Compound; Case; Theory; Remark; Result
aluminum(III) oxide; O primary knock-on atom (PKA), corundum structure, bonded to 4 Al, 190-atom cell at 0 K, kicked about 3° off [0001], 49° from pointing at a bonded neighbour, on a line that passes 0.3 Å from the O atom 4.3 Å ahead; r2SCAN molecular dynamics; "this method missed its lab check in oxides; from the kinematics of one head-on collision with a free atom"; "lowest Xe ion impact energy that can deliver the threshold recoil for any residual damage 88.3 eV; E_min of electrons to transfer E_d (any surviving defect) 207 keV"
transition state of the gas-phase silylation Co(acac)2 + SiH4 → Co(SiH3)(acac) + Hacac; "quartet path; Hacac: acetylacetone (enol), acac: acetylacetonate"; ωB97X-D3(BJ); -; "r_H–O (forming bond) 1.21 angstrom; MBO of the forming H–O bond 0.40"
amorphous AlF3; ligand transfer F* + SiCl4 → Cl* + SiFCl3, which hands Cl to a top Al atom (originally bonded to 5 F), 1.39 nm² cell; transition-state theory on rev-vdW-DF2//r2SCAN+rVV10; "r2SCAN+rVV10 missed its lab check on barriers; a higher saddle may lie on the way; one site of one small amorphous model; the barrier may be largely the molecule's release from another site"; "base-10 logarithm of the forward rate per unoccupied site in s⁻¹, from the gas at 1 Torr, 150 °C -5.8; base-10 logarithm of the forward rate per unoccupied site in s⁻¹, from the gas at 1 Torr, 250 °C -4.6; base-10 logarithm of the forward rate per unoccupied site in s⁻¹, from the gas at 1 Torr, 350 °C -3.7; lg(k/s⁻¹) at 150 °C, reactant already adsorbed -0.7; lg(k/s⁻¹) at 250 °C, reactant already adsorbed 1.7; lg(k/s⁻¹) at 350 °C, reactant already adsorbed 3.2"
Cl⁻ production by DEA to gas-phase GaCl3(C2H4) with GaCl2(C2H4) as the neutral fragment; -; r2SCAN-D4//ωB97X-D3(BJ); not checked against measurements; thermochemical reaction threshold ΔE(0 K) 0.41 eV